Computed values

PdSeS [Pca21], (010) surface, 17.6 Å film by DFT-PBE (remark: doubtful: it includes the strain energy of another functional's geometry) -> surface energy γ 0.45 J/m²
ordered In0.5Ga0.5N(010) surface [Pmc21], 11.7 Å slab by MACE-MPA-0+D3(BJ) (machine-learned potential) -> surface energy γ 1.67 J/m²
D0a Cu3Al(100) surface, 6.4 Å slab by DFT (LDA) (remark: doubtful: it includes the strain energy of another functional's geometry) -> surface energy γ 1.73 J/m²
Cs2SnCl6 [Fm-3m], (111) surface, 5.8 Å film by DFT (LDA) -> surface energy γ 0.12 J/m²
LaYO3 (lanthanum yttrium oxide) [P3m1], (11-20)-oriented surface, 5.7 Å slab by MACE-MPA-0 (machine-learned potential) -> surface energy γ 1.20 J/m²
cubic cadmium fluoride(110) surface, 15.2 Å slab by DFT (LDA) (remark: doubtful: it includes the strain energy of another functional's geometry) -> surface energy γ 0.81 J/m²
HfTi5N6 [C2/m], (100) surface, 12.9 Å film by PET-OMat-S (machine-learned potential) -> surface energy γ 1.38 J/m²
ZrTa2C3(10-10) surface [P-3m1], 8.4 Å slab by DFT-PBE -> surface energy γ 3.53 J/m²
CsCl-type MgSc(110) surface, 10.1 Å slab by RPBE (remark: doubtful: it includes the strain energy of another functional's geometry) -> surface energy γ 0.99 J/m²
PtHgPb4(100) surface [I422], 7.6 Å slab by PET-OMat-S (machine-learned potential) -> surface energy γ 0.31 J/m²
NiCu2(010) surface [Immm], 7.2 Å slab by MEAM (force field) -> surface energy γ 1.51 J/m²
AlB2-type hafnium diboride(11-20) surface, 6.3 Å slab by DFT (r2SCAN) -> surface energy γ 3.72 J/m²